DFT results

Calculations on monoclinic CaMgIn2I6 (Pm) with MVS yield a harmonic mean of the directional hole effective masses of 0.740 m₀. With DFT (r2SCAN), we obtain for TaW3 (Immm) (-1% biaxial strain in the (001) plane) a cell parameter a of 3.163 Å, a lattice constant b of 4.471 Å, a lattice constant c of 9.131 Å, a theoretical density of 18.84 g cm⁻³, an average distance from each atom to its closest neighbor of 2.739 Å and a smallest first-neighbour distance of tantalum of 2.738 Å. With DFT (LDA), we obtain for Cu2GeSe2Te (Imm2) an enthalpy of formation of -0.17 eV/atom. With DFT (PBEsol), we obtain for rhombohedral Zr2ZnGa3 (R-3m) a resistivity–mean free path product in the basal plane of 23.45 10⁻¹⁶ Ω m², an out-of-plane (c-axis) ρλ product of 26.75 10⁻¹⁶ Ω m², a Poisson's ratio from the Hill-averaged bulk and shear moduli of 0.214, a polycrystalline longitudinal sound velocity of 5.634 km s⁻¹, a shear sound speed (polycrystalline) of 3.399 km s⁻¹ and a Debye characteristic temperature from elastic data of 439.8 K. With WC, we obtain for tetragonal Na3BiSe4 (I-42m) a calculated minimum direct band gap of 0.914 eV. Calculations on tetragonal MgYZn2Pb (I-4m2) with hybrid DFT (HSE06) yield a B0 of 60 GPa. With MACE-MPA-0 (machine-learned potential), we obtain for triclinic Ge2AlGa3O8 (P1) a G_Hill of 25.27 GPa, an E_Hill of 64.97 GPa, a frequency of the highest optical mode at Γ in the computed cell of 907.1 cm^-1, a ΔH_mix relative to GeGa2O4 (Ama2) and GeAl2O4 (Ama2) of 1.952 meV atom⁻¹, a Poisson's ratio from the Hill-averaged bulk and shear moduli of 0.285 and a polycrystalline longitudinal sound velocity of 4.615 km s⁻¹. As measured, unstrained Sb (amorphous) has a band gap of 0.1 eV. With DFT (LDA), we obtain for rhombohedral Sb (R-3m) (+0.5% biaxial strain in the (11-20) plane) a calculated E_gap of 0.00 eV.